slab model of the monoclinic ZrO2 (110) surface (P21/c, free-standing, 6 cation layers), bare
functional: r2SCAN+rVV10
remark: not checked against measurements
surface excess stress parallel to the cell edge of length 5.29 Å (positive values indicate tension): -2.62 N/m
surface stress τ transverse to the 5.29 Å unit-cell edge (τ > 0 tensile): 1.76 N/m
magnitude of the surface shear stress along the 5.29 Å cell edge: 0.12 N/m

gas-phase conversion of TaCl5 to Ta(SiCl3)Cl4 via silylation by Si2Cl6 with release of SiCl4
functional: PBE0-D3(BJ)//ωB97X-D3(BJ)
remark: not checked against measurements
enthalpy change from reactants to products at 298 K: 33.3 kJ/mol

SiH2I2 adsorbed on Mo(111)
functional: rev-vdW-DF2
remark: this method missed its lab check on binding energies; some starts fell apart, so it may be short-lived
harmonic Gibbs free energy of adsorption at 10 Pa and 200 °C: -0.07 eV
harmonic Gibbs free energy of adsorption at 10 Pa and 300 °C: 0.18 eV
harmonic Gibbs free energy of adsorption at 10 Pa and 400 °C: 0.43 eV

gas-phase dissociative ionization e⁻ + SiH2Me → SiHMe + H⁺ + 2 e⁻
functional: PBE0-D3(BJ)//ωB97X-D3(BJ)
remark: not checked against measurements
thermochemical threshold at 0 K: 16.60 eV

bare Cu(111), ordered monolayer of the carboxylic acid C7H5F9O2 (R-COOH → RCOO* + ½ H2, R = 1H,1H,2H,2H-perfluorohexyl), 3.64 molecules per nm², 2 per cell
functional: rev-vdW-DF2
count of tail torsion angles in the gauche state: 0 per cell
mean number of surface anchoring bonds: 2 per molecule
average length of the bonds between the molecule's oxygen and surface copper: 1.99 Å

Mo adatom on Al/Mo-terminated A15 Mo3Al(100), ideal cut, lowest-energy termination
functional: r2SCAN + transition-state theory with r2SCAN vibrations
remark: this method missed its lab check on pure metals' adatoms; a lower path may exist; may include the magnetism of the slab's underside; uses lower magnetic states in which it wasn't relaxed; this ideal face wouldn't be stable in equilibrium
common logarithm of the diffusion constant of an individual defect in cm² s⁻¹ at 300 °C along the faster of two perpendicular surface axes: -21.6
log₁₀[δ_s D_s/(cm³ s⁻¹)] for surface mass transport at T = 100 °C along the faster of two perpendicular surface axes, stoichiometric bulk composition: -48.6
log₁₀[δ_s D_s/(cm³ s⁻¹)] for surface mass transport at T = 300 °C along the faster of two perpendicular surface axes, stoichiometric bulk composition: -35.2
log₁₀[δ_s D_s/(cm³ s⁻¹)] for surface mass transport at T = 400 °C along the faster of two perpendicular surface axes, stoichiometric bulk composition: -31.5

4H-SiC, Be-for-C substitution, on the 2a site with 4 Si neighbours at a mean 1.89 Å, in the growth that favours it most, with chemical potentials relative to the elements of -0.13 eV for Be and -0.59 eV for C
functional: r2SCAN with HSE06 band edges
remark: an unsure finite-size correction; not checked against measurements
defect formation energy of the +4 charge state for E_F at the valence band edge: 1.42 eV
defect formation energy of the +3 charge state for E_F at the valence band edge: 2.17 eV

amorphous organosilicate dielectric (SiCOH) with a CH2 bridge fraction of 0.25 (model composition Si32C16O48H32), reaction Si-O + H2O → Si-OH + H-O of one molecule with one Si-O bond, at one 1.64 Å bond picked as typical, with the attacked Si bonded to 2 O and 2 C, and the leaving O to 2 Si at an angle of 131° to the bond
functional: transition-state theory on r2SCAN+rVV10
remark: not checked against measurements; the glass is a bond-switching model; the highest of 2 saddles; rough, as the saddle's unstable mode wasn't resolved; no tunnelling or back reaction
log10 prefactor (s⁻¹, incl. ZPE term, 25 °C): 12.5
log10 of the reaction rate constant k in s⁻¹ at 400 °C, starting from the molecular precursor state beside the bond: -2.4
log₁₀ of the pseudo-first-order rate constant per bond in s⁻¹, in equilibrium with gas at 1 bar and 400 °C: -5.7
log10 prefactor (s⁻¹, incl. ZPE term, 400 °C): 12.2
log10 of the reaction rate constant k in s⁻¹ at 900 °C, starting from the molecular precursor state beside the bond: 3.8
log₁₀ of the pseudo-first-order rate constant per bond in s⁻¹, in equilibrium with gas at 1 bar and 900 °C: -0.9

MoI4 adsorbate on the Si termination of hexagonal MoSi2(10-11)
functional: RPBE//rev-vdW-DF2
remark: the same calculation in rev-vdW-DF2 missed its lab check on binding energies; the surface itself rearranges
harmonic Gibbs free energy of adsorption at 10 Pa and 200 °C: 0.02 eV
harmonic Gibbs free energy of adsorption at 10 Pa and 300 °C: 0.33 eV
harmonic Gibbs free energy of adsorption at 10 Pa and 400 °C: 0.63 eV

bare W(110), reaction MoO2Cl2 → MoOCl2* + O* at a full inhibitor layer of acetylacetone (enol) (bound by Hacac → C5H7O2* + ½ H2; 2.7 per nm²), 1.48 nm² cell, gas at 10 Pa
functional: transition-state theory on r2SCAN+rVV10
remark: not checked against measurements; from a constrained structure, not a true saddle; the rate leaves out the wait in a deeper state, so may be far too fast; the top may be a constrained point on the way into the layer; with estimated vibrations
log10 of the net rate per site in s⁻¹ at 250 °C, ignoring competing reactions: 0.7
log10 of the net rate per site in s⁻¹ at 400 °C, ignoring competing reactions: 0.4
log10 of the net rate per site in s⁻¹ at 550 °C, ignoring competing reactions: 0.3

the gas-phase reaction As(SiH3)3 → As(SiH3)2 + SiH3
functional: a collision-limit estimate on PBE0-D3(BJ)
remark: not checked against measurements
log10 of the upper-bound first-order rate constant (s⁻¹) in the high-pressure limit at 200 °C: -12.0
log10 of the upper-bound first-order rate constant (s⁻¹) in the high-pressure limit at 300 °C: -6.6
log10 of the upper-bound first-order rate constant (s⁻¹) in the high-pressure limit at 400 °C: -2.9

P-doped amorphous SiO2 (PSG) with eight Si atoms for every P atom (simulation cell Si32P4O74), reaction Si-O + HCl → Si-Cl + H-O of one molecule with one Si-O bond, at one 1.61 Å bond picked as typical, with the attacked Si bonded to 4 O, and the leaving O to 2 Si at an angle of 158° to the bond, before the molecule comes
functional: r2SCAN+rVV10
remark: the glass is a bond-switching model
Bader atomic charge Q of the attacked silicon centre: 3.27 e
leaving O Bader charge: -1.64 e